Calculations on Nb6VSn (space group Pm-3) with r2SCAN meta-GGA yield an enthalpy of formation of -0.1 eV per atom. With r2SCAN meta-GGA, we obtain for Sc5ZrIn2 (space group Pbam) an enthalpy of formation of -0.3 eV per atom. Calculations on HgTh2N2 (space group I4/mmm) with r2SCAN meta-GGA yield an enthalpy of formation of -1.5 eV per atom. With r2SCAN+rVV10, we obtain for Li2SmHoTe4 (space group P2/m) an enthalpy of formation of -1.5 eV per atom. With r2SCAN+rVV10, we obtain for Ag4SnSe4 (space group Cmcm) an enthalpy of formation of -0.2 eV per atom. Calculations on TiNb2B6 (space group P6/mmm) with r2SCAN meta-GGA yield an enthalpy of formation of -0.9 eV per atom. With r2SCAN+U, we obtain for SrMn4O8 (space group R-3m) an enthalpy of formation of -2.1 eV per atom. With r2SCAN meta-GGA, we obtain for Ta2CrRu (space group P4/mmm) an enthalpy of formation of -0.3 eV per atom. Calculations on Y8GeP3Te4 (space group R-3m) with r2SCAN+rVV10 yield an enthalpy of formation of -1.7 eV per atom. With r2SCAN meta-GGA, we obtain for Sc6Zn23Si (space group Fm-3m) an enthalpy of formation of -0.3 eV per atom. With r2SCAN meta-GGA, we obtain for Pd4Zn3 (space group R-3) an enthalpy of formation of -0.5 eV per atom. Calculations on BaSrIr2Si2 (space group P4mm) with r2SCAN+rVV10 yield an enthalpy of formation of -0.8 eV per atom.